DFT results

1. dried non-crystalline SiO2 with strained, surface-exposed Si and free OH at an areal density of 1.4 nm⁻², C atom (in C9H17N2Zr; bonded to H, 2 C and Zr; one of 5 alike) of reacted ZrCp(NMe2)3 (split into C9H17N2Zr (on O) and C2H6N (on Si)), coverage = 0.69/nm2: PBEsol ΔSCF on r2SCAN+rVV10 geometries (remark: its lab check passed, but had no case like this; one small patch, and a learned potential made the glass; the surface is metastable, as it has a lower form; other products may be lower) C 1s core ionization energy (relative to the vacuum level of the surface with no adsorbate, calibrated using one experimental peak) 289.89 eV